Simulation summary

AsTe2 (C2/m), +4.5% shear deformation between [001] and [010] by PBEsol+D3(BJ) -> wavenumber of the lowest-lying optical phonon at the Brillouin zone centre (negative if imaginary) 39.44 1/cm